r²SCAN gives the (010) surface of RbKSe5 (Cm) (12.6 Å film) an IP of 4.5 eV.
r²SCAN gives the (110) surface of SiN2 (Pa-3) (9.4 Å film) an electron affinity χ of 4.8 eV.
PBEsol predicts that the (001) surface of LaCo4B4 (P42/n) (3.8 Å film) has an E_surf of 2.8 J m⁻².
HSE06 predicts that a TiNi3Al4(100) slab (#139) (5.8 Å film) has a net spin moment of 0.3 μB per atom.